Simulation summary

4H-SiC, O_i-P_C pair, 4H polytype, charge 0, spin 1/2, on the quasi-cubic site of C, about C1 symmetry, nucleus: Si with 4 C at 1.91 to 1.93 Å, 3.18 Å from the atom with the most spin
functional: PBEsol on HSE06 geometries
remark: this charge is never the stable one; probably depends on the cell's size; sensitive to the k-mesh; the isotropic part lacks core polarization
isotropic HFCC of ²⁹Si: -46.9 MHz
A_dip(²⁹Si) (A∥ = A_iso + 2A_dip): -0.23 MHz

Si, Te_Si-Se_Si pair, charge +1, spin 1/2, about C3v symmetry, nucleus: Si with 4 Si at 2.36 Å, 5.81 Å from the atom with the most spin, mean of 6 alike
functional: DD-PBE0 on HSE06 geometries
remark: probably depends on the cell's size; sensitive to the k-mesh; the isotropic part lacks core polarization
isotropic HFCC of ²⁹Si: -16.3 MHz
A_dip(²⁹Si) (A∥ = A_iso + 2A_dip): -0.42 MHz